When La3AgO6 [P2/m] (on the lattice of La3CuO6) is calculated with r2SCAN meta-GGA, the mean nearest-neighbour (NN) spacing is 2.157 angstrom and the ⟨dNN⟩ (Ag site, 4-fold coordination) is 1.980 angstrom. When RbCs3OI2 [No. 71] is calculated with HSE06 hybrid DFT, the atomic volume is 46 Å³ per atom.